DFT results

formula, space group, case, functional, result
AlPd2Pt, "Fmmm, no. 69", "neutral Al-on-Pd antisite defect (12-fold site), 32 atoms/cell", r2SCAN+rVV10, average DOS within approximately ±0.4 eV of the Fermi level 0.431 states/eV per atom
ScKSeTe (11-20), "R3m, no. 160", slab thickness = 6.1 Å, PET-OMAD-S+D3(BJ) (machine-learned potential), γ_surf 0.80 J/m^2